At the r2SCAN level, a freestanding 3.66-nm-thick (001)-oriented thin film of ZrAl3 (I4/mmm, tetragonal) (D0_23, 25-layer slab, both surfaces Al-terminated, cut 2.14 Å above the underlying Al/Zr layer, T = 300 K, transport along [010], atomic-sphere projection) shows a fraction of the ballistic conductance carried by layer 1 from the top (Al) of 5.3 %, a fraction of the ballistic conductance carried by layer 2 from the top (Al) of 1.1 %, a fraction of the ballistic conductance carried by layer 3 from the top (Zr) of 9.6 %, a fraction of the ballistic conductance carried by layer 4 from the top (Al) of 2.2 %, a fraction of the ballistic conductance carried by layer 5 from the top (Zr) of 8.3 % and a fraction of the ballistic conductance carried by layer 6 from the top (Al) of 1.1 %.

According to LAK on r²SCAN geometries, a Ga atom (bonded to 5 O; 3.18 Å from the defect) at an O vacancy with one H 6.0 Å away (charge -1; as H on metal; the missing O was bonded to 1 In and 2 Ga; the metals nearest to the vacant site are In at 2.0 Å, Zn at 2.3 Å, Ga at 2.5 Å, Ga at 3.0 Å and In at 3.1 Å) in amorphous In-Ga-Zn oxide (In:Ga:Zn = 2:3:1) (remark: such values missed their lab check; a learned potential made the glass; it may ionize in a larger cell; metals trap two of the electrons, and in HSE06 such forms are almost never as stable as charge +1; the sign means little, as η is near 1) has a ⁷¹Ga C_Q of 17.2 MHz.

According to HSE06, the complex formed by O-site F and Zr-site Ge in monoclinic ZrO2 (P21/c, monoclinic) (charge 0, spin 1/2, on the O site with 3 Zr at a mean 2.09 Å, about C1 symmetry, nucleus: Zr with 7 O at 2.06 to 2.28 Å, 3.74 Å from the atom with the most spin) (remark: this charge is never the stable one; the isotropic part is numerically unsure by about 3 MHz; the isotropic part lacks core polarization) has a ⁹¹Zr hyperfine interaction tensor eigenvalue closest to zero of -3.01 MHz, a ⁹¹Zr principal hyperfine coupling constant of intermediate magnitude of -3.36 MHz and an A(⁹¹Zr) principal value (largest in magnitude) of -5.18 MHz.

According to RPBE on rescaled PBEsol geometries, the (4 3 -1) face of WSi2 (C11b structure, unreconstructed step edge on a vicinal of (110), 3rd-lowest-energy termination (PBEsol, μ at the midpoint between the pure-element limits), minimum coordination 5 on W, 1 Si atom per period missing compared with bulk and terraces) (remark: not checked against measurements) has a work function Φ of 3.95 eV.

At the r2SCAN level, an O atom (neighbours Ga at 1.79 Å (which has 4 O), Ga at 1.92 Å (4 O), In at 2.10 Å (6 O); 3.71 Å from the defect) at an O vacancy holding one H (charge -1; as H on metal; the missing O was bonded to 1 In and 2 Ga; nearest metals Ga at 1.9 Å, Ga at 1.9 Å, Zn at 3.0 Å, Ga at 3.1 Å and Ga at 3.2 Å) in amorphous mixed oxide of indium, gallium and zinc in the atomic proportions 1:2:1 (remark: not checked against measurements; a learned potential made the glass; it may ionize in a larger cell; metals trap two of the electrons, and in HSE06 such forms are almost never as stable as charge +1; includes a lasting rearrangement of the glass; without the cell's charged background, about 0.2 eV higher per unit of positive charge; with the core hole its sign may differ) shows an O 1s XPS binding energy shift (initial-state approximation) referenced to the mean of all O sites in the defect-free film of -0.63 eV and a ΔEB(O 1s, initial state) with respect to the same site in the defect-free cell of -0.47 eV.

At the HSE06-D3(BJ)//r²SCAN+rVV10 with a CCSD(T) cluster correction level, the etch step (*Si)(*SiH)SiCl2 + HCl(g) → (*Si)SiCl3 + *SiH2 (HCl breaking the Si-Si chain bond; once the site has reacted with 1 HCl) on slab of Si(110) whose top-layer atoms are each capped with one H (simulation box with 1.25 nm² in-plane area) (remark: r2SCAN+rVV10 missed its lab check on barriers) shows an E_act (adsorbed reactants → TS) of 1.99 eV.

According to HSE06, a Ga dangling bond (backed by three N) with added F near the interface of Si3N4 on GaN(1-100) (0.6 Å into the GaN from interface 1) (remark: one site in one model; shallow levels aren't counted; a lower structure may be missing; the passivant also bonds to other atoms; the carrier is trapped on other atoms nearby) has a stable charge state at the VBM of GaN of 2 e and a stable charge q at the GaN conduction-band edge Fermi level position of 0.00 e.

According to RPBE//r²SCAN+rVV10, the reaction W(CO)6 → W(CO)5* + CO* (dissociative adsorption) on bare Nb(110) (1.23 nm² cell) (remark: r2SCAN+rVV10 missed its lab check on barriers; a higher saddle may lie on the way; a lower path may exist; the saddle covers only a later part of the step; the saddle may be that of another motion) has a barrier height referenced to the adsorbed state of 1.17 eV and a transition-state energy relative to the separated reactants of -2.79 eV.

According to BEEF-vdW on rev-vdW-DF2 geometries, an ordered monolayer of the carboxylic acid C7H6O2 (R-COOH → RCOO* + H*, R = phenyl, H* on a surface anion) on clean (10-10) facet of AlN (coverage 2.59 molecules nm⁻², 2 per surface cell) (remark: not checked against measurements) has a reaction energy per molecule relative to the uncoated surface and gas-phase molecules (negative = favorable) of -4.54 eV.

At the RPBE//rev-vdW-DF2 level, the reaction CH3C(CH2)O* → CH3C(CH)O* + H* on Pt(111) (remark: not checked against measurements) shows an energy of reaction with all species adsorbed separately of -0.02 eV.

At the r2SCAN level, a Ga vacancy near the interface of SiO2 on the polar faces of GaN (GaN (000-1) N-face against SiO2, interface 2, 3.9 Å into GaN, site bonded to 4 N) (remark: one site in one model; the defect moves or rebonds away from this site; not converged with the cell's size; an unsure charge correction; the same calculation in HSE06 missed its lab check) shows a +3/0 CTL relative to the GaN VBM of 0.42 eV.

According to r²SCAN+rVV10, the reaction O-In(acac)2* + H2O → O-In(OH)(acac)* + Hacac (co-reactant's ligand exchange; following O-H* + In(acac)3 → O-In(acac)2* + Hacac; the grafted In is bonded to one O and one OH of the surface) on (101) face of α-cristobalite (SiO2) bearing 4.9 single silanols (≡Si–OH) per square nanometre (simulation box cross-sectional area: 1.63 nm2) (remark: this method missed its lab check on barriers; a higher saddle may lie on the way; a lower path may exist) has an E_act (adsorbed reactants → TS) of 1.05 eV, a transition-state energy relative to the separated reactants of 0.10 eV and a backward activation energy from the adsorbed product complex of 0.02 eV.

According to rev-vdW-DF2, bond scission in SiClF3* yielding SiF3* + Cl* on Si-terminated HfSi(210) (axes chosen so that b < c < a) (remark: not checked against measurements) has an energy of reaction with all species adsorbed separately of -1.45 eV.

At the RPBE at r²SCAN's lattice level, the complex formed by O-site C and Hf-site W in ZrHfO4 (Pc, monoclinic) (polar o-phase, alternating Hf/Zr (001) layers, q = -1, 3-coordinate O site, defect point group C1) shows a C–W bond length at the defect of 1.814 angstrom.

According to r²SCAN on HSE06 geometries, the complex formed by O-site F and a Hf monovacancy in hafnon (HfSiO4) (charge 0, spin 1/2, about C1 symmetry, nucleus: Hf with 8 O at 1.97 to 2.39 Å, 2.39 Å from the atom with the most spin) (remark: this charge is never the stable one) has a Voronoi spin population of the atom of -0.008 electrons.

At the transition-state theory on PBEsol level, a single Mn adatom on Rh(111) (remark: the same calculation in r2SCAN+rVV10 missed its lab check on barriers) shows a k_hop per path along the easiest direction (T = 25 °C) of 9.4e+09 s⁻¹, a k_hop per path along the easiest direction (T = 100 °C) of 2.8e+10 s⁻¹ and a k_hop per path along the easiest direction (T = 250 °C) of 9.8e+10 s⁻¹.

At the rev-vdW-DF2//r²SCAN+rVV10 level, the reaction Be (adatom) + Ga (top layer) → Be (top layer) + Ga (adatom) (incorporation of an adatom) on clean GaAs(110) (1.35 nm² cell) (remark: not checked against measurements) shows a reaction energy for incorporation (negative = exothermic) of -1.22 eV.

According to RPBE at r²SCAN's lattice, the complex formed by O-site N and Ga-site Zn in β-Ga2O3 (C2/m, monoclinic) (charge +2, at a 4-fold site of Ga and a 3-fold site of O, C1 symmetry, local vibrational mode: the only one, mainly a stretch of O-N) (remark: its lab check passed, but had no case like this) has a harmonic wavenumber of 1284 cm-1.

At the LAK ΔSCF on r²SCAN geometries level, an In atom (with a share of the trapped electrons; neighbours O at 2.10, 2.13, 2.21 and 2.36 Å; nearest metal In at 2.86 Å; 2.94 Å from the defect) at interstitial H (charge -1; as a hydroxyl; nearest metals In at 2.6 Å, Zn at 2.6 Å, Zn at 2.6 Å, In at 2.7 Å and In at 2.8 Å) in amorphous mixed oxide of indium, gallium and zinc in the atomic proportions 2:1:2 (remark: not checked against measurements; a learned potential made the glass; it may ionize in a larger cell; metals trap two of the electrons, and in HSE06 such forms are almost never as stable as charge +1; without the cell's charged background, about 0.2 eV higher per unit of positive charge) shows a ΔBE(In 3d) relative to the In mean in the defect-free film of -0.51 eV.

According to r²SCAN+rVV10, the band of the rock of CH3 bonded to S (2 modes per cell) at the reacting site after the step OH* + MeSO3H → O3SMe* + H2O on hydroxylated monoclinic HfO2(-111), with 2.3 terminal OH and 2.3 bridging OH per nm² (1.3 nm² cell) (remark: such values missed their lab check in r2SCAN+rVV10; the product may have lower forms) has an intensity-weighted mean harmonic frequency of 980 cm-1 and a harmonic wavenumber after deuteration (H → D) of 792 cm-1.

At the r²SCAN+rVV10 level, a 4-atom Zn cluster on bare rutile TiO2(110) (lowest flat-lying form) (remark: depends on the slab's thickness; the flat form isn't level) shows a minimum Zn-Zn interatomic distance in the cluster of 2.32 angstrom, a shortest distance to a surface O atom of 1.94 angstrom, a Σq_Bader over the cluster atoms of 1.56 e, a total Hirshfeld spin moment of the cluster of 0.0 μB and an E_adh (vs. isolated cluster at its as-adsorbed geometry, positive if bound) of 4.11 eV.

At the PBEsol level, cation–anion co-doped tetragonal Hf0.5Zr0.5O2 (P42/nmc) with Gd on 12.5% of cation sites and F on 6.25% of anion sites (zero external stress, random alloy modelled by one Hf14Zr14Gd4O60F4 SQS) (remark: not checked against measurements) shows a pseudocubic short-axis length of 5.111 angstrom, an intermediate pseudocubic lattice parameter of 5.123 angstrom and a longest pseudocubic lattice constant of 5.195 angstrom.

According to ωB97M-V/C-PCM//B3LYP-D4, the aqueous cleavage of the Ge-Si bond of GeH2-Si on an edge of a ten-atom cage cut from silicon and capped with H, as on a (100) face, with Si elsewhere (a cluster model of SiGe) by F⁻ (1 M etchant, +3 explicit H2O, direct reaction, no adduct formed) (remark: this method missed its lab check; the change with temperature is unreliable; ωB97M-V's barriers for Ge and SiGe are far above those from measured etch rates) has a per-bond log10 TST rate (rate in s⁻¹) for 1 M etchant at T = 80 °C of -11.9.

According to transition-state theory on r²SCAN+rVV10, the reaction SiH2Cl2(g) → SiH2Cl* + Cl* (dissociative adsorption; SiH2Cl goes to the In adatom and Cl to the In rest atom) at an adatom and the nearest rest atom (bare In and bare In) on clean InN(0001)-(2×2) surface with In adatoms (slab model with a 1.30 nm² lateral cell) (remark: this method missed its lab check on barriers; a lower path may exist; the path was followed in a higher electronic state) has a common logarithm of the barrier-crossing frequency per free site, in s⁻¹, from the gas at 1 Torr and 400 °C of 1.5, a common logarithm of the barrier-crossing frequency per free site, in s⁻¹, from the gas at 1 Torr and 550 °C of 1.5, a common logarithm of the barrier-crossing frequency per free site, in s⁻¹, from the gas at 1 Torr and 700 °C of 1.6, a log k (base 10, s⁻¹) referenced to the adsorbed state, T = 400 °C of 8.4, a log k (base 10, s⁻¹) referenced to the adsorbed state, T = 550 °C of 9.1 and a log k (base 10, s⁻¹) referenced to the adsorbed state, T = 700 °C of 9.6.